DFT results

When a surface Cu atom (bonded to 11 Cu; 1.1 Å below the surface's top heavy atom; one of 12 alike) of bare Cu(110) is calculated with PBEsol ΔSCF on r2SCAN+rVV10 geometries, the Cu 2p3/2 binding energy (referenced to the Fermi level, calibrated to one measured line) is 932.71 eV and the XPS chemical shift of Cu 2p3/2 from the substrate component is -0.10 eV.